{"formula": "bare Co(0001) surface relative to amorphous SiO2 with 4.1 OH nm⁻²", "case": "initial uptake of bis(cyclopentadienyl)cobalt after the inhibitor acetylacetone (enol) (100 Pa; a full layer wherever it stays), under 10 Pa of precursor", "xc": "transition-state theory on optB88-vdW//r2SCAN+rVV10 (no better than guessing on published processes)", "remark": "r2SCAN+rVV10 missed its lab check on sticking probabilities; first steps on ideal surfaces, not a film's selectivity; one patch of a glass that a learned potential made; the slab has a lower form; this approach missed its lab check on selectivity; uptake on Co(0001) may be too high", "log10(R_Co(0001)/R_SiO2) for uptake at 150 °C": -18.7, "log10(R_Co(0001)/R_SiO2) for uptake at 250 °C": -16.3, "log10(R_Co(0001)/R_SiO2) for uptake at 350 °C": -14.7}